[HSE06+D3(BJ)] Bi₄O₂S₂TeSe in Cm: theoretical minimum direct band gap = 1.061 eV, hole effective mass (harmonic mean over directions) = 0.415 mₑ
[r2SCAN meta-GGA] Ta₂C in R-3m: density of states within about 0.2 eV of the Fermi energy = 0.580 states/eV per atom, mean Fermi velocity ⟨vF⟩ = 3.832 10⁵ m/s, ωp (basal plane) = 4.330 eV, orientationally averaged ρλ figure of merit = 11.21 10⁻¹⁶ Ω m², basal-plane resistivity scaling figure of merit (ρ0λ) = 11.88 10⁻¹⁶ Ω m²
[GGA-PBEsol] RuNi3Si8 in Pm-3m, +1.6% biaxial strain in the (001) plane: intrinsic resistivity at 300 K = 13 micro-ohm cm
[GGA-PBEsol] La₃SnO in Pm-3m, (001) in-plane biaxial strain of -0.8%: average volume per atom = 25 Å3/atom
[r2SCAN meta-GGA] CuNiCrS₄ in I222: density of states within about 0.4 eV of the Fermi energy = 0.554 states/eV per atom
[DFT-LDA] ordered Mg₀.₆Hg₀.₄Se in R3m: hole effective mass (harmonic mean over directions) = 0.140 mₑ
[GGA-PBEsol] Au₂ZnCl₄ in I-4 (remark: doubtful): average electronic part of the relative permittivity = 4.773, n∞ (orientational average) = 2.185
[PET-OMAD-S (machine-learned potential)] GeSi₆C in P3m1 (remark: without LO-TO splitting): ω_max(Γ) = 714 1/cm
[GGA-PBEsol] ordered Na₀.₅Li₁.₅Te in P-4m2: static dielectric constant = 9
[r2SCAN50] Pb4SeTe3 in Cmmm: theoretical band-gap energy = 2.5 eV
[r2SCAN meta-GGA] RuPt3 in Pmmm, on the lattice of RuIr3: density of states within about 0.2 eV of the Fermi energy = 1.168 states/eV per atom
[WC] FeCoSn₄ in I422: magnetization M = 0.3 μB/atom